rhombohedral Be₃ZnTe₃S [R3m, No. 160] by r2SCAN meta-GGA -> calculated band gap 2.21 eV
monoclinic Cu₄Zn₂TiGeS₈ [Pm, No. 6] by M05-2X -> calculated band gap 5.06 eV
orthorhombic CaO₃ [Aea2, No. 41] by DFT (PBEsol) -> calculated band gap 2.38 eV
cubic Au₁₂Ge [Im-3, No. 204] by HSE06 hybrid DFT -> calculated band gap 0.00 eV
trigonal Nb₄W₂Mo₃ [P-3m1, No. 164] by HSE06 hybrid DFT -> calculated band gap 0.00 eV
Pd5Ag [Cmmm], (010) surface, 11.7 Å film by r2SCAN+D3(BJ)-ATM+SOC -> calculated band gap 0.00 eV
triclinic SnTiS₂Se₂ [P-1, No. 2] by HSE06+D3(BJ) -> calculated band gap 0.00 eV
PtAg₃Zn₄, (110) surface slab, about 8 Å thick by HSE06 hybrid DFT -> calculated band gap 0.00 eV
NaBi3O4Br2 [Amm2], (110) surface, 5.9 Å film by HISS -> calculated band gap 3.57 eV
rhombohedral VSe₂ (vanadium(IV) selenide) [R3m, No. 160] by HSE06+D3 -> calculated band gap 0.77 eV
lutetium orthoaluminate perovskite, (001) surface, 5.1 Å film by HSE06 hybrid DFT -> calculated band gap 4.91 eV
monoclinic SnSi₃ [Cm, No. 8] by HISS+SOC -> calculated band gap 0.84 eV
monoclinic MgAu₈Al₂ [C2/m, No. 12], (100) surface, 13.8 Å film by HSE06 hybrid DFT -> calculated band gap 0.00 eV
Ag₃Ga₂, (0001) surface slab, about 11 Å thick, with Al for the outermost Ga by HSE06 hybrid DFT -> calculated band gap 0.00 eV
rhombohedral ScHf₂Rh₄Zn [R-3m, No. 166], (10-10) surface, 3.9 Å film by HSE06 hybrid DFT -> calculated band gap 0.00 eV
orthorhombic Sr₂CaAu [Pnma, No. 62], (001) surface, 10.7 Å film by HSE06 hybrid DFT -> calculated band gap 0.00 eV
ScInGaAl2N5 [C2221] by revM06 -> calculated band gap 5.30 eV
orthorhombic HfPd₈Al₂ [Immm, No. 71] by HSEsol -> calculated band gap 0.00 eV
monoclinic Fe₃Co₃NiPt [C2/m, No. 12] by DFT (PBEsol) -> calculated band gap 0.00 eV
orthorhombic Y₂Ni₂Sn [Immm, No. 71], (010) surface, 11.1 Å film by HSE12 -> calculated band gap 0.00 eV
Ti3Nb3C2 [Pmm2] by HSE06 hybrid DFT -> calculated band gap 0.00 eV
tetragonal Ca₅Pd₄Ag [P4/mmm, No. 123], (101) surface, 13.7 Å film by DFT (PBEsol) -> calculated band gap 0.00 eV
tetragonal YSc₄Pd₅ [P4/mmm, No. 123], (101) surface, 9.8 Å film by HSE06 hybrid DFT -> calculated band gap 0.00 eV
PdAg₃, (100) surface slab, about 12 Å thick ({0001} on the underlying hexagonal axes), with Zn for the outermost Ag by HSE06 hybrid DFT -> calculated band gap 0.00 eV
orthorhombic Ni₃Al₂ [Fdd2, No. 43], (100) surface, 4.2 Å film by DFT (PBEsol) -> calculated band gap 0.00 eV
monoclinic PtSSe [Cm, No. 8], 2D sheet, 1 layer by r2SCAN meta-GGA -> calculated band gap 1.81 eV
monoclinic NbW₄ [C2/m, No. 12], (110) surface, 12.7 Å film by DFT (PBEsol) -> calculated band gap 0.00 eV
tetragonal MnNi₂Al₃ [P4/mmm, No. 123] by HSE06 hybrid DFT -> calculated band gap 0.00 eV
WNi2 [P6/mmm], (10-10) surface, 3.5 Å film by PBEsol+DMFT -> calculated band gap 0.00 eV
tetragonal MgRu₂Sn₂ [P4/mbm, No. 127], (100) surface, 11.2 Å film by HSE06 hybrid DFT -> calculated band gap 0.00 eV
NiAuSnBi [P3m1] by HISS -> calculated band gap 0.00 eV
tetragonal BaPb₂F₅I [P4/nmm, No. 129] by HSE06 hybrid DFT -> calculated band gap 3.99 eV